Computed values

We ran HSE06 on r2SCAN geometries on an O atom (bonded to 1 In and 3 Zn at 1.89 to 2.17 Å) (the higher in coupling of 2 such) in melt-quenched amorphous InGaZnO$_{4}$ (quench rate 270 K/ps) (quenched structure 8, no defects) (remark: such values missed their lab check; a learned potential made the glass) and found that its C_Q (e²qQ/h) of ¹⁷O is 3.73 MHz.